Simulation summary

## CaRhB4 (Cmmm)
r²SCAN results
mean atomic volume: 10.1 Å^3/atom